Calculated properties

hydroxylated wurtzite ZnO(10-10) slab with surface densities of 3.0 terminal OH, 3.0 bridging OH and 3.0 H<sub>2</sub>O per nm², Zn atom (in C2H5Zn; bonded to C, and to 2 O of the surface) of the adsorbed product of the step O-H* + ZnEt2 → O-ZnEt* + C2H6, adsorbate coverage of 0.75 per nm² | PBEsol ΔSCF on r2SCAN+rVV10 geometries (remark: not checked against measurements; the product may have lower forms) | chemical shift of the Zn 2p3/2 binding energy relative to Zn bonded to 2 C in gaseous ZnEt2 -1.82 eV